Calculated properties

| compound | space group | theory | magnetic moment [μB per atom] |
|---|---|---|---|
| cubic Sc-Fe-In compound ScFe2In | Fm-3m, No. 225 | HSE03 | 1.3 |